{"compound": "Sc2MgN", "space_group": "Cmcm", "method": "r²SCAN", "mass density [g/cc]": 3.07, "decomposition energy ΔEd (compound minus competing phases) [meV per atom]": 58, "cohesive energy [eV atom⁻¹]": 4.69, "DOS at the Fermi level [per eV per atom]": 0.64}
{"compound": "FeAs₄", "space_group": "C222₁", "method": "r²SCAN", "mass density [g/cc]": 6.74, "decomposition energy ΔEd (compound minus competing phases) [meV per atom]": 30, "cohesive energy [eV atom⁻¹]": 3.28}
{"compound": "6H-Ba₃Cr₂MoO₉", "method": "r²SCAN", "mass density [g/cc]": 6.41, "decomposition energy ΔEd (compound minus competing phases) [meV per atom]": -50, "cohesive energy [eV atom⁻¹]": 5.74}
{"compound": "RhSn", "space_group": "P2₁3", "method": "r²SCAN", "mass density [g/cc]": 10.73, "decomposition energy ΔEd (compound minus competing phases) [meV per atom]": 26, "cohesive energy [eV atom⁻¹]": 4.77, "DOS at the Fermi level [per eV per atom]": 0.22}
{"compound": "silver antimony ditelluride (AgSbTe₂)", "space_group": "R3̄m", "expt.": "AgSbTe2 (Fm-3m): density 7.12 g/cm³ (composition possibly Ag19Sb29Te52)", "method": "optB86b-vdW", "mass density [g/cc]": 7.20, "decomposition energy ΔEd (compound minus competing phases) [meV per atom]": 5, "DOS at the Fermi level [per eV per atom]": 0.29}
{"compound": "Li₈TaNb₇O₂₄", "space_group": "R3", "method": "HSE06", "mass density [g/cc]": 5.01, "decomposition energy ΔEd (compound minus competing phases) [meV per atom]": 1}
{"compound": "Mg₃Se₂S", "space_group": "Cc", "method": "r²SCAN", "mass density [g/cc]": 2.91, "decomposition energy ΔEd (compound minus competing phases) [meV per atom]": 18, "cohesive energy [eV atom⁻¹]": 3.71}
{"compound": "Hf₂CoIn", "space_group": "C2/m", "method": "r²SCAN", "mass density [g/cc]": 11.44, "decomposition energy ΔEd (compound minus competing phases) [meV per atom]": 52, "cohesive energy [eV atom⁻¹]": 5.25, "DOS at the Fermi level [per eV per atom]": 0.76}
{"compound": "Fe₉ZnGe₂", "space_group": "I4/mmm", "method": "r²SCAN", "mass density [g/cc]": 8.16, "decomposition energy ΔEd (compound minus competing phases) [meV per atom]": 51, "cohesive energy [eV atom⁻¹]": 4.28, "DOS at the Fermi level [per eV per atom]": 0.50}
{"compound": "Th₃Cd₂C", "space_group": "Cmmm", "method": "r²SCAN", "mass density [g/cc]": 10.11, "decomposition energy ΔEd (compound minus competing phases) [meV per atom]": 14, "cohesive energy [eV atom⁻¹]": 4.88, "DOS at the Fermi level [per eV per atom]": 0.63}
{"compound": "NaAs", "space_group": "P21/c", "method": "r2SCAN+rVV10", "mass density [g/cc]": 3.54, "decomposition energy ΔEd (compound minus competing phases) [meV per atom]": -31, "cohesive energy [eV atom⁻¹]": 2.61}
{"compound": "CdSiBi2", "space_group": "I-42d", "method": "r2SCAN+rVV10", "mass density [g/cc]": 7.01, "decomposition energy ΔEd (compound minus competing phases) [meV per atom]": 231, "cohesive energy [eV atom⁻¹]": 2.58, "DOS at the Fermi level [per eV per atom]": 0.01}
{"compound": "arsenopyrite-type cobalt diantimonide", "expt.": "density 8.34 g/cm³ (300 K)", "method": "r2SCAN+rVV10", "mass density [g/cc]": 8.44, "decomposition energy ΔEd (compound minus competing phases) [meV per atom]": 21, "cohesive energy [eV atom⁻¹]": 3.64, "DOS at the Fermi level [per eV per atom]": 0.10}
{"compound": "La₆Ga₁₁NbO₂₈", "space_group": "C2", "expt.": "La3Nb0.5Ga5.5O14 (alloy, langasite type, P321): density 5.95 g/cm³ (single crystal, 298 K)", "method": "r²SCAN", "mass density [g/cc]": 5.89, "decomposition energy ΔEd (compound minus competing phases) [meV per atom]": 6, "cohesive energy [eV atom⁻¹]": 5.79}
{"compound": "Co2P", "space_group": "Pnma", "expt.": "density 7.55 g/cm³ (theoretical density)", "method": "r²SCAN", "mass density [g/cc]": 7.75, "decomposition energy ΔEd (compound minus competing phases) [meV per atom]": 50, "cohesive energy [eV atom⁻¹]": 4.69, "DOS at the Fermi level [per eV per atom]": 0.25}
{"compound": "Ca5MnO6", "space_group": "C2/m", "method": "r2SCAN+U", "mass density [g/cc]": 3.66, "decomposition energy ΔEd (compound minus competing phases) [meV per atom]": 16}
{"compound": "Au3SnP7", "space_group": "P21/m", "method": "r²SCAN", "mass density [g/cc]": 7.19, "decomposition energy ΔEd (compound minus competing phases) [meV per atom]": -9, "cohesive energy [eV atom⁻¹]": 3.52}
{"compound": "Co₂Si₃", "space_group": "P3̄m1", "method": "r²SCAN", "mass density [g/cc]": 5.81, "decomposition energy ΔEd (compound minus competing phases) [meV per atom]": 60, "cohesive energy [eV atom⁻¹]": 5.06, "DOS at the Fermi level [per eV per atom]": 0.32}
{"compound": "VFeSi2", "space_group": "P21", "method": "r²SCAN", "mass density [g/cc]": 5.52, "decomposition energy ΔEd (compound minus competing phases) [meV per atom]": 103, "cohesive energy [eV atom⁻¹]": 4.98, "DOS at the Fermi level [per eV per atom]": 0.51}
{"compound": "manganese nickel nitride antiperovskite", "method": "r²SCAN", "mass density [g/cc]": 6.75, "decomposition energy ΔEd (compound minus competing phases) [meV per atom]": 53, "cohesive energy [eV atom⁻¹]": 4.19, "DOS at the Fermi level [per eV per atom]": 0.56}
{"compound": "CsV₃O₆(SeO₃)₂", "space_group": "P6₃", "method": "r2SCAN+U", "mass density [g/cc]": 4.09, "decomposition energy ΔEd (compound minus competing phases) [meV per atom]": -25}
{"compound": "Cu2CdSiS4", "space_group": "Pmn21", "expt.": "density 4.258 g/cm³ (wurtz-stannite, 300 K, X-ray)", "method": "r²SCAN", "mass density [g/cc]": 4.30, "decomposition energy ΔEd (compound minus competing phases) [meV per atom]": -17, "cohesive energy [eV atom⁻¹]": 3.81}
{"compound": "Nb₂Co₃Ge", "space_group": "P6₃/mmc", "method": "r²SCAN", "mass density [g/cc]": 8.82, "decomposition energy ΔEd (compound minus competing phases) [meV per atom]": 53, "cohesive energy [eV atom⁻¹]": 5.40, "DOS at the Fermi level [per eV per atom]": 0.63}
{"compound": "SrCe2N3", "space_group": "P63/mmc", "method": "r²SCAN", "mass density [g/cc]": 6.67, "decomposition energy ΔEd (compound minus competing phases) [meV per atom]": 13, "cohesive energy [eV atom⁻¹]": 5.50, "DOS at the Fermi level [per eV per atom]": 0.76}